Computed values

Br_S-doped cubic ZnS (F-43m) at 3.12% S-site occupancy (8.0×10^20 cm^-3), periodic neutral impurities, r2SCAN lattice of the undoped host, spin-orbit coupling neglected by TASK on r2SCAN geometries (remark: not checked against measurements) → rms electron–defect scattering matrix element of the dopant multiplied by supercell volume Ω, for q = 0.58 Å⁻¹ at 1.17 eV from the conduction band edge 44 eV Å³
diamond:Sn (Fd-3m host, 1.56% Sn occupancy of the C sites, 2.8×10²¹ dopants per cm³), periodic neutral impurities, r2SCAN lattice of the undoped host, spin-orbit coupling neglected by TASK on r2SCAN geometries (remark: not checked against measurements) → rms electron–defect scattering matrix element of the dopant multiplied by supercell volume Ω, for q = 0.88 Å⁻¹ at 0.00 eV from the conduction band edge 24 eV Å³
hexagonal GaN (P63mc) with P substituting for 2.78% of the N atoms (1.2×10²¹ cm⁻³), periodic neutral impurities, r2SCAN lattice of the undoped host, spin-orbit coupling neglected by TASK on r2SCAN geometries (remark: not checked against measurements) → rms electron–defect scattering matrix element of the dopant multiplied by supercell volume Ω, for q = 0.61 Å⁻¹ at 1.21 eV from the conduction band edge 25 eV Å³
cubic BN (F-43m) with S/(S+N) = 6.25% (5.3×10²¹ cm⁻³), periodic neutral impurities, r2SCAN lattice of the undoped host, spin-orbit coupling neglected by r2SCAN (remark: not checked against measurements) → rms electron–defect scattering matrix element of the dopant multiplied by supercell volume Ω, for q = 1.74 Å⁻¹ at 0.00 eV from the conduction band edge 13 eV Å³
α-Ga2O3 (R-3c) doped with Sn on 1.56% of the Ga sites (6.5×10²⁰ cm⁻³), periodic neutral impurities, r2SCAN lattice of the undoped host, spin-orbit coupling neglected by TASK on r2SCAN geometries (remark: not checked against measurements) → rms electron–defect scattering matrix element of the dopant multiplied by supercell volume Ω, for q = 0.59 Å⁻¹ at 1.04 eV from the conduction band edge 140 eV Å³
anatase TiO2 (I41/amd) containing 1.8×10²¹ cm⁻³ substitutional Ge on Ti sites (6.25% site fraction), periodic neutral impurities, r2SCAN lattice of the undoped host, spin-orbit coupling neglected by TASK on r2SCAN geometries (remark: not checked against measurements) → rms electron–defect scattering matrix element of the dopant multiplied by supercell volume Ω, for q = 0.66 Å⁻¹ at 0.12 eV from the conduction band edge 38 eV Å³
InGaZnO4:Ti (R3m, 25% substitution on the Zn site, [Ti] = 3.1×10²¹ cm⁻³), ordered uncharged dopants of point symmetry m, crystal with separate gallium and zinc layers, r2SCAN-optimized lattice of the undoped material, spin-orbit effects ignored by HSE06 on r2SCAN geometries (remark: not checked against measurements; another form is close in energy, and other methods may prefer it) → rms electron–defect scattering matrix element of the dopant multiplied by supercell volume Ω, for q = 1.12 Å⁻¹ at 2.69 eV from the conduction band edge 11 eV Å³
InGaZnO4:Y (R3m, 11.1% substitution on the In site, [Y] = 1.4×10²¹ cm⁻³), non-SOC calculation, crystal with distinct Ga and Zn layers, ordered array of charge-neutral dopants, undoped lattice constants from r2SCAN by r2SCAN (remark: not checked against measurements) → rms electron–defect scattering matrix element of the dopant multiplied by supercell volume Ω, for q = 0.73 Å⁻¹ at 1.51 eV from the conduction band edge 26 eV Å³
W-site-doped 2H-WSe2 (P63/mmc) with an atomic ratio Mo/(W + Mo) of 4.17% (6.7×10²⁰ cm⁻³), ordered uncharged dopants in a bulk layered crystal, r2SCAN+rVV10-optimized lattice of the undoped material, spin-orbit effects ignored by LAK on r2SCAN+rVV10 geometries (remark: not checked against measurements) → rms electron–defect scattering matrix element of the dopant multiplied by supercell volume Ω, for q = 0.64 Å⁻¹ at 0.01 eV from the conduction band edge 11 eV Å³
BAs (F-43m) with Ge on 3.12% of the B sites (1.1×10²¹ cm⁻³), periodic array of neutral dopants, at the undoped r2SCAN lattice, no spin-orbit coupling by HSE06 on r2SCAN geometries (remark: not checked against measurements) → rms electron–defect scattering matrix element of the dopant multiplied by supercell volume Ω, for q = 0.66 Å⁻¹ at 0.01 eV from the conduction band edge 12 eV Å³
α-Ga2O3 (R-3c) with Ti at 6.25% of the Ga positions and a dopant density of 2.6 × 10²¹ /cm³, q = 0 dopants in a periodic supercell, undoped-host r2SCAN lattice parameters, 1 site symmetry, scalar-relativistic by TASK on r2SCAN geometries (remark: not checked against measurements; another form is close in energy, and other methods may prefer it) → rms electron–defect scattering matrix element of the dopant multiplied by supercell volume Ω, for q = 0.86 Å⁻¹ at 1.91 eV from the conduction band edge 26 eV Å³
cubic SrTiO3 (Pm-3m) with Ta on 3.7% of the Ti sites (6.2×10²⁰ cm⁻³), periodic array of neutral dopants, at the undoped r2SCAN lattice, no spin-orbit coupling by LAK on r2SCAN geometries (remark: not checked against measurements; forms that distort the whole host were lower) → rms electron–defect scattering matrix element of the dopant multiplied by supercell volume Ω, for q = 0.54 Å⁻¹ at 0.04 eV from the conduction band edge 7 eV Å³
Zn2SnO4 (P4122) doped with Cl on 1.56% of the O sites (7.7×10²⁰ cm⁻³), periodic array of neutral dopants, site beside 3 Zn and 1 Sn, at the undoped r2SCAN lattice, no spin-orbit coupling by LAK on r2SCAN geometries (remark: not checked against measurements) → rms electron–defect scattering matrix element of the dopant multiplied by supercell volume Ω, for q = 0.63 Å⁻¹ at 1.11 eV from the conduction band edge 23 eV Å³
Mo-site-doped 2H-MoS2 (P63/mmc) with an atomic ratio W/(Mo + W) of 4.17% (7.7×10²⁰ cm⁻³), ordered uncharged dopants in a bulk layered crystal, r2SCAN+rVV10-optimized lattice of the undoped material, spin-orbit effects ignored by LAK on r2SCAN+rVV10 geometries (remark: not checked against measurements) → rms electron–defect scattering matrix element of the dopant multiplied by supercell volume Ω, for q = 1.32 Å⁻¹ at 0.00 eV from the conduction band edge 26 eV Å³
InGaZnO4:La (R3m, 11.1% substitution on the Ga site, [La] = 1.4×10²¹ cm⁻³), non-SOC calculation, crystal with distinct Ga and Zn layers, ordered array of charge-neutral dopants, undoped lattice constants from r2SCAN by HSE06 on r2SCAN geometries (remark: not checked against measurements) → rms electron–defect scattering matrix element of the dopant multiplied by supercell volume Ω, for q = 0.73 Å⁻¹ at 1.51 eV from the conduction band edge 55 eV Å³
InGaZnO4:Se (R3m, 11.1% substitution on the Ga site, [Se] = 1.4×10²¹ cm⁻³), ordered uncharged dopants of point symmetry m, crystal with separate gallium and zinc layers, r2SCAN-optimized lattice of the undoped material, spin-orbit effects ignored by r2SCAN (remark: not checked against measurements; another form is close in energy, and other methods may prefer it) → rms electron–defect scattering matrix element of the dopant multiplied by supercell volume Ω, for q = 0.73 Å⁻¹ at 1.51 eV from the conduction band edge 100 eV Å³